First-principles data

Calculations on LuPt2Cu (Fm-3m) with DFT (PBE) yield a centroid of the occupied copper d states of -2.12 eV. With DFT (r2SCAN), we obtain for the Pd-Pt-Cu compound Pd₂PtCu (P4₂/mmc) a centroid of the occupied copper d states of -2.02 eV.